Simulation summary

| Formula | Space group | Theory | Result |
|---|---|---|---|
| orthorhombic Bi2SiO5 | Cmc21, no. 36 | DD-r2SCANH with spin-orbit coupling | theoretical band gap Eg 4.49 eV |
| NaTiO(PO4) | Cc, no. 9 | PBE0 | ΔEf -2.71 eV atom⁻¹ |